Calculated properties

1 ML H(fcc)/Ru(0001), reaction Hf(NMe2)4 → HfC8H24N4(H)* (in which its N bonds to the surface's H, with what it took from the surface in brackets; Hf(NMe2)4 = tetrakis(dimethylamido)hafnium), surface cell area 1.01 nm² / r2SCAN+rVV10 / Bader charge of the reacting Ru atom at the transition state 0.20 e / Bader charge of the reacting H atom at the transition state 0.02 e / Bader charge of the reacting Hf atom at the transition state 2.39 e / Bader charge of the reacting N atom at the transition state -1.17 e